baddeleyite-type hafnia, substitutional Sr on the Hf site, charge -1, spin 1/2, about C1 symmetry, nucleus: O with 2 Hf at 2.02 to 2.09 Å, 1 O at 2.09 Å and 1 Sr at 2.38 Å, with the most spin / r²SCAN on HSE06 geometries (remark: this charge is never the stable one) / ¹⁷O nuclear quadrupole coupling e²Qq/h -8.43 MHz / net spin within the atom's Voronoi cell 0.531 electrons
tetragonal SrTiO3 (space group I4/mcm), Pt on Ti's site, charge -1, spin 1/2, about C1 symmetry, nucleus: O with 1 Ti at 1.88 Å, 1 Pt at 2.01 Å and 3 Sr at 2.63 to 2.90 Å, 2.01 Å from the atom with the most spin, mean of 2 alike / r²SCAN on HSE06 geometries (remark: some of the distortion may be the host's own) / ¹⁷O nuclear quadrupole coupling e²Qq/h -5.39 MHz / net spin within the atom's Voronoi cell 0.011 electrons
rutile titanium dioxide (space group P42/mnm, no. 136), substitutional Al on the Ti site complexed with substitutional Mg on the Ti site, charge 0, spin 1/2, about C1 symmetry, nucleus: O with 1 O at 1.33 Å, 1 Al at 2.04 Å and 1 Ti at 2.23 Å, with the most spin / r²SCAN on HSE06 geometries (remark: a lower, rearranged state exists) / ¹⁷O nuclear quadrupole coupling e²Qq/h -14.5 MHz / net spin within the atom's Voronoi cell 0.445 electrons
α-quartz SiO2 (space group P3221), Ga on Si's site next to interstitial Li, charge +1, spin 1/2, about C1 symmetry, nucleus: O with 1 Si at 1.70 Å and 1 Ga at 1.93 Å, with the most spin / r²SCAN on HSE06 geometries (remark: HSE06, which gave the structure, may spread the hole too far) / ¹⁷O nuclear quadrupole coupling e²Qq/h -10.2 MHz / net spin within the atom's Voronoi cell 0.691 electrons
HZO (HfZrO4) (space group Pc, no. 7), substitutional Al on the Zr site complexed with a H interstitial, polar orthorhombic phase, Hf and Zr in alternate (001) planes, charge +1, spin 1/2, about C1 symmetry, nucleus: O with 1 Zr at 2.04 Å, 1 Hf at 2.11 Å and 1 O at 2.28 Å, with the most spin / r²SCAN on HSE06 geometries (remark: a lower, rearranged state exists) / ¹⁷O nuclear quadrupole coupling e²Qq/h -9.32 MHz / net spin within the atom's Voronoi cell 0.564 electrons
α-aluminum oxide, substitutional Ge on the Al site complexed with substitutional Zr on the Al site, charge +1, spin 1/2, about C3 symmetry, nucleus: O with 2 Al at 1.82 to 1.83 Å and 1 Zr at 2.08 Å, 2.34 Å from the atom with the most spin, mean of 3 alike / r²SCAN on HSE06 geometries (remark: this charge is never the stable one; the sign means little, as η is near 1) / ¹⁷O nuclear quadrupole coupling e²Qq/h -2.43 MHz
β-gallium(III) oxide, substitutional Ag on the Ga site, charge 0, spin 1, on the Ga site with 6 O at a mean 2.00 Å, about Cs symmetry, nucleus: O with 3 Ga at 1.86 to 2.05 Å and 1 Ag at 2.18 Å, 2.18 Å from the atom with the most spin, mean of 2 alike / r²SCAN on HSE06 geometries / ¹⁷O nuclear quadrupole coupling e²Qq/h -2.12 MHz / net spin within the atom's Voronoi cell 0.154 electrons
hafnon (hafnium silicate), substitutional Co on the Hf site, charge +1, spin 3, about C1 symmetry, nucleus: O with 1 Si at 1.62 Å, 1 Co at 2.03 Å and 1 Hf at 2.11 Å, 2.03 Å from the atom with the most spin / r²SCAN on HSE06 geometries (remark: a lower, rearranged state exists; the ground state is unsure) / ¹⁷O nuclear quadrupole coupling e²Qq/h 3.56 MHz / net spin within the atom's Voronoi cell 0.169 electrons
MgO (space group Fm-3m), Sc on Mg's site next to a vacancy of Mg, charge 0, spin 1/2, about Cs symmetry, nucleus: O with 5 Mg at 2.00 to 2.06 Å, 3.06 Å from the atom with the most spin, mean of 2 alike / r²SCAN on HSE06 geometries (remark: HSE06, which gave the structure, may spread the hole too far) / ¹⁷O nuclear quadrupole coupling e²Qq/h 0.94 MHz / net spin within the atom's Voronoi cell 0.056 electrons
zirconium silicate (ZrSiO4) (space group I41/amd, no. 141), substitutional F on the O site complexed with substitutional La on the Zr site, charge -1, spin 1/2, about Cs symmetry, nucleus: O with 1 Si at 1.60 Å and 2 Zr at 2.14 to 2.21 Å, 2.14 Å from the atom with the most spin / r²SCAN on HSE06 geometries (remark: this charge is never the stable one; the sign means little, as η is near 1) / ¹⁷O nuclear quadrupole coupling e²Qq/h -2.57 MHz
wurtzite ZnO (space group P63mc), Pd on Zn's site, charge +2, spin 1, about C3v symmetry, nucleus: O with 1 Pd at 2.00 Å and 3 Zn at 2.01 to 2.06 Å, 2.0 Å from the atom with the most spin, mean of 3 alike / r²SCAN on HSE06 geometries / ¹⁷O nuclear quadrupole coupling e²Qq/h -4.76 MHz / net spin within the atom's Voronoi cell 0.286 electrons